| Crystal | Space group | Case | Theory | Result |
|---|---|---|---|---|
| BaSrNBr | No. 160 | C incorporated on the N sublattice, 1 in 7 | DFT-PBEsol | lattice constant a 4.007 Å; lattice constant c 22.71 Å; mean distance from the doped site to its 6 nearest neighbours 2.776 Å; change in volume per atom 1.358 % |
| Ti5MoN6 | No. 12 | - | PET-OMat-S (machine-learned potential) | shear modulus (Hill average) 141.5 GPa; Young's modulus (Hill average) 361.1 GPa; Poisson's ratio (Hill average) 0.276; longitudinal speed of sound in a polycrystal 8.744 km/s; transverse speed of sound in a polycrystal 4.861 km/s; elastic Debye temperature 756.0 K |